formula, space group, case, theory, remark, result, experiment
γ-Fe2SiO4, -, biaxially strained by -1.5% in the (001) plane, PBE, doubtful, E(ε) − E(0) 4.729 meV/atom, -
monoclinic Sr2SeSO2, Cc, biaxially strained by +2% in the (001) plane, PET-MAD-S 1.6+D3(BJ) (machine-learned potential), -, volume 21.7 Å³/atom, -
cubic Pb2TiSnO6, Fm-3m, -, PBE, -, direction-averaged hole mass mh (harmonic mean) 0.537 m_0, -
rutile-type CaBr2, P42/mnm, -, PBE+D3(BJ), -, theoretical Eg^dir 4.443 eV, -
cooperite (PtS), -, -, GW (G0W0@PBE), -, theoretical energy gap 1.25 eV, "band gap 0.64 eV (tetragonal, B17, polycrystal, thermal gap, p-type)"
rutile SnO2, -, -, PBE, -, electron band mass 0.16 m_0, electron mass 0.3 m_e (density-of-states)
rhombohedral Y3Au4, R-3, -, r2SCAN, -, DOS within ~0.4 eV of EF 0.558 states/eV per atom, -
trigonal MgZn5O6, P3m1, biaxially strained by -2% in the (0001) plane, PBE, -, direction-averaged hole mass mh (harmonic mean) 0.686 m_0, -
CdZnS2, P-4m2, on the lattice of CdZnSe2, Stillinger-Weber (force field), -, elastic constant C44 41.36 GPa; polycrystalline Poisson's ratio ν (Hill average) 0.219; longitudinal sound velocity vl (polycrystalline) 5.019 km/s; transverse sound velocity vt of the polycrystalline aggregate 3.009 km/s; elastic Debye temperature θD 338.5 K, -
orthorhombic AuBiCl4, Cmmm, -, PET-MAD-S 1.6+D3(BJ) (machine-learned potential), -, lowest Γ-point phonon frequency excluding acoustic modes (imaginary reported as negative) -106.5 cm^-1, -
Mo2SeTe3, -, "sheet, +0.5% uniaxial strain in its plane, at right angles to a shortest lattice vector", HSE06, doubtful, ionization energy 5.16 eV, -
monoclinic La2YAlO6, C2/m, -, mBJ, doubtful, electron band mass 3.01 m_0, -